Formula, Space group, System, Theory, Result, experiment
ordered Si0.5Ge0.25Sn0.25, #115, -, LAK, minimum optical phonon frequency ω_min at the Γ point (imaginary modes negative) 99.37 1/cm, -
H2ZnO2, -, "atomically thin sheet, biaxial strain ε∥ = +1%", PBE+D3, minimum optical phonon frequency ω_min at the Γ point (imaginary modes negative) 206.6 1/cm, -
Li2SiO3, #36, (100) plane strained biaxially by -2.4%, r²SCAN, minimum optical phonon frequency ω_min at the Γ point (imaginary modes negative) 218.7 1/cm; average ε∞ 2.584; static refractive index n(0) averaged over directions 1.607, "unstrained Li2SiO3 (Cmc21): refractive index 1.584 (at 589 nm, least principal value)"
Ag3NbO4, #15, -, MACE-MPA-0 (machine-learned potential), minimum optical phonon frequency ω_min at the Γ point (imaginary modes negative) 12.87 1/cm, -